DFT results

r²SCAN predicts that an O atom (bonded to 1 In and 2 Ga; 3.68 Å from the defect) at an O vacancy (charge +2; the missing O was bonded to 2 Ga and 1 Zn; nearest metals Zn at 2.8 Å, Ga at 3.0 Å, Ga at 3.1 Å, Ga at 3.1 Å and Zn at 3.1 Å) in low-density a-InGaZnO₄ (ρ = 5.24 g/cm³) (remark: not checked against measurements; a learned potential made the glass; includes a lasting rearrangement of the glass; without the cell's charged background, about 0.2 eV higher per unit of positive charge; with the core hole its sign may differ) has an initial-state chemical shift of the O 1s binding energy from its mean in the defect-free film of 0.40 eV and an O 1s binding energy shift without final-state effects, relative to the same atom in the absence of the defect of 0.16 eV.
r²SCAN predicts that an O atom (bonded to 2 In and 2 Zn; 3.13 Å from the defect) at interstitial H (charge -1; as a hydroxyl; nearest metals Zn at 2.4 Å, In at 2.6 Å, In at 2.7 Å, In at 2.7 Å and In at 2.8 Å) in amorphous In-Ga-Zn oxide (In:Ga:Zn = 5:1:3) (remark: not checked against measurements; a learned potential made the glass; it may ionize in a larger cell; metals trap two of the electrons, and in HSE06 such forms are almost never as stable as charge +1; without the cell's charged background, about 0.2 eV higher per unit of positive charge; with the core hole its sign may differ) has an initial-state chemical shift of the O 1s binding energy from its mean in the defect-free film of -0.20 eV and an O 1s binding energy shift without final-state effects, relative to the same atom in the absence of the defect of -0.53 eV.
r²SCAN gives an O atom (bonded to 3 Ga; 2.89 Å from the defect) at an O vacancy (charge 0; the missing O was bonded to 1 In, 1 Ga and 2 Zn; nearest metals Ga at 1.5 Å, Zn at 1.5 Å, Zn at 2.3 Å, In at 2.7 Å and Ga at 3.4 Å) in amorphous In-Ga-Zn-O (In:Ga:Zn = 1:3:2) (remark: not checked against measurements; a learned potential made the glass; with the core hole its sign may differ) an initial-state chemical shift of the O 1s binding energy from its mean in the defect-free film of 0.68 eV and an O 1s binding energy shift without final-state effects, relative to the same atom in the absence of the defect of -0.35 eV.
r²SCAN gives an O atom (bonded to 1 In and 3 Zn; 3.36 Å from the defect) at an O vacancy (charge +2; the missing O was bonded to 3 In and 1 Zn; nearest metals Zn at 2.1 Å, In at 2.2 Å, In at 2.5 Å, In at 2.7 Å and Zn at 3.4 Å) in amorphous ternary oxide containing indium and zinc in a mole ratio of 1 to 1 (remark: not checked against measurements; a learned potential made the glass; without the cell's charged background, about 0.2 eV higher per unit of positive charge; with the core hole its sign may differ) an initial-state chemical shift of the O 1s binding energy from its mean in the defect-free film of -0.49 eV and an O 1s binding energy shift without final-state effects, relative to the same atom in the absence of the defect of -0.07 eV.
r²SCAN predicts that an O atom (bonded to 4 In; 2.94 Å from the defect) at an O vacancy holding one H (charge -1; as H on metal; the missing O was bonded to 4 In; nearest metals In at 1.7 Å, In at 1.9 Å, In at 2.2 Å, In at 3.1 Å and In at 3.7 Å) in amorphous In-Ga-Zn-O (In:Ga:Zn = 10:1:1) (remark: not checked against measurements; a learned potential made the glass; it may ionize in a larger cell; metals trap two of the electrons, and in HSE06 such forms are almost never as stable as charge +1; without the cell's charged background, about 0.2 eV higher per unit of positive charge; with the core hole its sign may differ) has an initial-state chemical shift of the O 1s binding energy from its mean in the defect-free film of 0.24 eV and an O 1s binding energy shift without final-state effects, relative to the same atom in the absence of the defect of 0.08 eV.
r²SCAN predicts that an O atom (bonded to 1 Ga and 3 Zn; 2.38 Å from the defect) at an O vacancy (charge +2; the missing O was bonded to 1 Ga and 3 Zn; nearest metals Zn at 2.1 Å, Zn at 2.4 Å, Ga at 2.5 Å, Ga at 2.9 Å and Zn at 3.2 Å) in amorphous In-Ga-Zn-O (In:Ga:Zn = 1:3:6) (remark: not checked against measurements; a learned potential made the glass; the structure isn't a minimum in HSE06; includes a lasting rearrangement of the glass; without the cell's charged background, about 0.2 eV higher per unit of positive charge; with the core hole its sign may differ) has an initial-state chemical shift of the O 1s binding energy from its mean in the defect-free film of 0.24 eV and an O 1s binding energy shift without final-state effects, relative to the same atom in the absence of the defect of 0.07 eV.
r²SCAN gives an O atom (bonded to 2 In and 1 Ga; 3.13 Å from the defect) at an O vacancy holding one H (charge +1; as H on metal; the missing O was bonded to 1 In and 3 Zn; nearest metals Zn at 2.0 Å, In at 2.1 Å, Zn at 2.4 Å, Zn at 2.5 Å and Zn at 3.4 Å) in amorphous In-Ga-Zn oxide (In:Ga:Zn = 3:1:2) (remark: not checked against measurements; a learned potential made the glass; without the cell's charged background, about 0.2 eV higher per unit of positive charge; with the core hole its sign may differ) an initial-state chemical shift of the O 1s binding energy from its mean in the defect-free film of 0.07 eV and an O 1s binding energy shift without final-state effects, relative to the same atom in the absence of the defect of 0.08 eV.
r²SCAN gives an O atom (bonded to 2 In and 1 Ga; to 3 In and 1 Ga without the defect; 2.39 Å from the defect) at an O vacancy (charge 0; the missing O was bonded to 4 In; nearest metals In at 1.9 Å, In at 2.1 Å, In at 2.3 Å, In at 3.0 Å and Ga at 3.2 Å) in amorphous ternary oxide containing indium and gallium in a mole ratio of 3 to 1 (remark: not checked against measurements; a learned potential made the glass; it may ionize in a larger cell; with the core hole its sign may differ) an initial-state chemical shift of the O 1s binding energy from its mean in the defect-free film of -0.22 eV and an O 1s binding energy shift without final-state effects, relative to the same atom in the absence of the defect of 0.05 eV.